Computed values

Al1 F6 Rh1 in R-3, #148
functional: r²SCAN+D3(BJ)-ATM
calculated E_g: 2.52 eV